DFT results

r2SCAN+rVV10 gives an isolated Co adatom on Pt(111) covered with 0.25 ML of C (remark: the added element's arrangement is assumed) a distance to the nearest C atom (at its lowest site) of 1.85 Å, a height above the clean surface's outermost atom (at its lowest site) of 0.94 Å, a Bader charge (at its lowest site) of 0.73 e and a magnitude of its Hirshfeld spin moment (at its lowest site) of 2.10 μB.